{"formula": "Ag8BiCa2Sb", "sg": "#115", "xc": "GGA-PBEsol", "heat of formation [eV atom⁻¹]": -0.25}